PBEsol predicts that monoclinic BiNbO₁₀Ta₂ (Pm) (remark: doubtful: it includes the strain energy of another functional's geometry) has a formation energy of -2.29 eV/atom.
PBEsol predicts that InAgO (P-42m) has a ρ of 6.716 g/cm3, a ⟨d_NN⟩ of 2.124 Å, a cell parameter a of 5.164 Å, a c-axis length of 8.851 Å and an Ag-site bond length averaged over the 2 nearest neighbours of 2.056 Å.
PBEsol predicts that orthorhombic Al₂LaO₆Y (Imm2) (uniaxial [001] strain of -4.5%, laterally clamped) has a computed direct band gap of 4.159 eV.
PBEsol predicts that cubic NbTi (Pm3̄m) has an elastic stiffness constant C44 of 4.69 GPa, a polycrystalline Poisson's ratio ν (Hill average) of 0.470, a longitudinal acoustic velocity (polycrystalline average) of 4.763 km/s, a transverse wave speed c_T in a polycrystalline solid of 1.135 km/s and an elastic Debye temperature θ_D of 150.9 K. When Ti0.5Nb0.5 (alloy, Im-3m) is measured, the Debye temperature is 236 K (calorimetric, low-temperature specific heat).